| formula | space group | functional | result |
|---|---|---|---|
| orthorhombic NiRb2Se4Ta | Fddd | r2SCANh | cell volume per atom 31.4 Å^3/atom |
| tetragonal Al2Ir2La | P4/nmm | r²SCAN | ΔHf -0.97 eV per atom |